Simulation summary

La2CrIr3As4 [P-4m2]
functional: r2SCAN
minimum Ir–As interatomic distance: 2.45 Å
minimum Cr–As interatomic distance: 2.58 Å
minimum La–As interatomic distance: 3.26 Å